With rev-vdW-DF2, we obtain for Zr6SnPb (P-6m2, #187) (1 + 1 superlattice) a density of states within about 0.4 eV of the Fermi level of 1.015 states/eV per atom.